Calculated properties

rhombohedral GeSiCSn (R3m, rhombohedral), neutral tin antisite on the germanium site ($\mathrm{Sn_{Ge}}$), (0001) biaxial strain ε = -2% (indexed on the ordered crystal's axes), 28 atoms per cell; DFT-LDA; average DOS within approximately ±0.4 eV of the Fermi level: 0.107 states/eV per atom
tetragonal CdSiBi$_2$ (I$\bar{4}$2d, tetragonal), (1 1 0) facet, 9.2-Å-thick slab; DFT (r2SCAN); CBM depth below vacuum: 4.21 eV
BiSbSe$_3$, free-standing 2D crystal; DFT-LDA; computed widest band gap in the vicinity of the Fermi level: 0.590 eV; computed energy separation between the highest filled and lowest empty states: 0.590 eV
orthorhombic Al$_5$P$_2$As$_3$ (Imm2, orthorhombic), neutral aluminum antisite on the arsenic site ($\mathrm{Al_{As}}$) (site 2 of 2), relative to the pure elements, supercell of 30 atoms; DFT (PBEsol); E$_{form}$: 3.87 eV